Calculated properties

formula  space group  system  method  remark  result
uncovered, distorted (100) face of TaN in its cubic phase  -  O atom (bonded to C; one of 2 alike) of intact adsorbed W(CO)6, coverage 0.65 per nm²  r²SCAN ΔSCF on r²SCAN+rVV10 geometries  its lab check passed, but had no case like this; the thin slab distorts; the surface is metastable, as it has a lower form; a lower magnetic state wasn't used; the slab is probably too thin, so it may be 0.4 eV off; a charge-transfer final state, so the main line may lie higher  core-level O 1s binding energy (from the Fermi level, calibrated to one measured line) 532.89 eV
cubic Sc2O3  Ia-3, cubic  F_O–N_O complex, charge 0, atom: F with 4 Sc at 2.15 to 2.33 Å and 4 O at 2.71 to 2.76 Å, part of the defect  r²SCAN ΔSCF  such values missed their lab check, which had only other elements  core-level F 1s binding-energy shift (relative to F on O's site at charge +1) -0.39 eV; initial-state part of the F 1s shift (relative to F on O's site at charge +1) -0.36 eV; final-state (screening) part of the F 1s shift (relative to F on O's site at charge +1) -0.03 eV
amorphous ternary oxide containing indium and gallium in a mole ratio of 1 to 5  -  Ga atom (bonded to 5 O at 1.86 to 2.09 Å), defect-free, quenched sample 4  r2SCAN  such values missed their lab check; a learned potential made the glass  quadrupole coupling C_Q of ⁷¹Ga -13.5 MHz; field-gradient asymmetry η 0.74
clean InP (110)  -  reaction H2Se(g) → SeH* + H* (dissociative adsorption; SeH goes to the In atom and H to the P atom) at two bonded surface atoms (bare In and bare P), 1.47 nm² cell  r²SCAN+rVV10  this method missed its lab check on barriers  activation barrier (from the adsorbed state) 0.66 eV; transition-state energy (relative to the separated reactants) -0.27 eV; reverse barrier 1.12 eV
clean m-HfO2(001)  -  surface Hf atom (bonded to 4 O, and to C and F of the adsorbate; 0.8 Å below the adsorbate-free surface's top heavy atom) beside intact adsorbed hexafluorobutadiene, coverage 0.95 per nm²  HSE06 ΔSCF on r²SCAN+rVV10 geometries  its lab check passed, but had no case like this; the surface is metastable, as it has a lower form; its calibration, in a metal, may not carry over; at best metastable, as a reacted form is lower; a bond of the surface opens; less sure for a transition metal in a compound  core-level Hf 4f7/2 binding energy (from the vacuum level of the adsorbate-free surface, calibrated to one measured line) 21.99 eV
the reaction Si2H6* → 2 SiH3* on Si-terminated tetragonal WSi2(112) precovered with 4.0 N(CH3)2 per nm²  -  1.24 nm² cell  harmonic transition-state theory on optB88-vdW//rev-vdW-DF2  the same calculation in rev-vdW-DF2 missed its lab check on clean surfaces' barriers; DFT didn't follow the whole path  log10 of the forward rate constant in s⁻¹ (200 °C) -3.7; log10 of the forward rate constant in s⁻¹ (300 °C) -1.2; log10 of the forward rate constant in s⁻¹ (400 °C) 0.5; log10 of the backward rate constant in s⁻¹ (300 °C, per site at unit coverages) -4.7; log10 of the reaction probability per collision from the gas (300 °C, if the layer doesn't block it) -12.8
H-passivated Ge(110)  -  reaction GeH3(g) + H* → GeH4(g) (abstraction by a radical) at a surface Ge atom, 1.36 nm² cell  RPBE//r²SCAN+rVV10  not checked against measurements  reaction energy (from the separated reactants to the separated products) -0.67 eV; reaction energy (from the separated reactants to the adsorbed products, before desorption) -0.57 eV; desorption energy of the gaseous product -0.10 eV
Cu substituting for Al at the Σ7 (321)[-111] symmetric tilt grain boundary in CsCl-type NiAl  -  one solute atom per 0.92 nm²  RPBE  not checked against measurements  Rice-Wang change in the work of separation per solute atom (negative if embrittling) (solute at its most stable site on either fracture surface) 0.22 eV
CoSi2 (cobalt silicide)  Fm-3m, cubic  H_i defect, under 1 bar of H2, if no compound forms  RPBE on rescaled r²SCAN geometries  not checked against measurements  log10 of the solubility in H atoms per host atom (100 °C) -16.7; log10 of the solubility in H atoms per host atom (400 °C) -10.5; log10 of the solubility in H atoms per host atom (800 °C) -7.6
amorphous ternary oxide containing gallium and zinc in a mole ratio of 1 to 1  -  Zn atom (bonded to 4 O; 3.49 Å from the defect) at an O vacancy holding one H (charge -1; as H on metal; the missing O was bonded to 2 Ga and 1 Zn; nearest metals Ga at 1.2 Å, Ga at 1.7 Å, Zn at 2.7 Å, Ga at 3.5 Å and Zn at 3.6 Å)  r2SCAN  not checked against measurements; a learned potential made the glass; metals trap two of the electrons; without the cell's charged background, about 0.2 eV higher per unit of positive charge; with the core hole its sign may differ  initial-state Zn 1s binding-energy shift (relative to its element's mean in the defect-free film) -0.06 eV; initial-state Zn 1s binding-energy shift (relative to the same atom without the defect) 0.06 eV
2H-AlN  -  B_Al–Zr_Al complex, charge 0, spin 1/2, about C1 symmetry, nucleus: Zr with 5 N at 2.08 to 2.77 Å, part of the defect and with the most spin  DD-PBE0 on HSE06 geometries  hardly checked against measurements for such a metal; much of the isotropic part may be the PAW potential's error; the isotropic part is numerically unsure by about 3 MHz; the orbital term is left out, and may be large; the isotropic part lacks core polarization  isotropic ⁹¹Zr hyperfine coupling a 60.5 MHz
Zr  P63/mmc  cleavage on the (0001) plane, cut between atomic planes 2.58 Å apart  r2SCAN  -  density of broken bonds 32.9 per nm²; longitudinal elastic stiffness along the plane's normal 168 GPa
adsorbed SiH3Cl on CoSi(100) (mixed Co/Si termination, CH2CHCH2 precoverage 3.4 nm⁻²)  -  1.17 nm² cell  rev-vdW-DF2  this method missed its lab check on clean surfaces; the layer rearranges into a higher form than its reference, and a lower one may exist; it may split as it lands  adsorption energy (negative if bound) -0.94 eV; change in adsorption energy from the clean surface (positive if weaker) 0.62 eV
HfZrO4 (hafnium zirconium oxide)  Pc, monoclinic  La_Hf–W_Hf complex, polar orthorhombic phase, Hf and Zr in alternate (001) planes, charge -1, spin 1, about C1 symmetry, nucleus: Zr with 7 O at 2.03 to 2.26 Å, 3.45 Å from the atom with the most spin  DD-PBE0 on HSE06 geometries  not checked against measurements  quadrupole coupling eQVzz/h of ⁹¹Zr 20.9 MHz
interstitial O near the Al2O3/Al0.25Ga0.75N(0001) interface  -  5.9 Å into the Al0.25Ga0.75N from interface 1, the Ga face, (0001), of Al0.25Ga0.75N against Al2O3, bonded to 1 Al + 3 Ga at charge +2, bonded to 1 Al + 2 Ga at charge -2, Fermi level at the VBM of Al0.25Ga0.75N, against O2 molecules  HSE06  one site in one model; includes a wider rearrangement of the stack; the defect moves or rebonds away from this site; not checked against measurements  formation energy (charge +2) -1.80 eV; formation energy (charge +1) -0.20 eV
alpha-quartz SiO2  P3221, trigonal  Ge_Si–Sn_Si complex, net spin 1 μB at charge -1 and 0 μB at charge -2  HSE06  the same atoms are lower as another defect  mass-weighted displacement ΔQ between the charge states (-1/-2) 3.55 amu^½ Å; largest displacement of an atom between the charge states (-1/-2) 0.33 Å